Computed values

When Ti4Ir2Si3Ge (Imma) is calculated with HSE12+SOC (remark: doubtful: it includes the strain energy of another functional's geometry), the energy relative to the Amm2 order is 3.637 meV/atom.
When Mg2Cd2S3Se (C2) is calculated with HSE06, the energy relative to the Amm2 order is 0.226 meV/atom.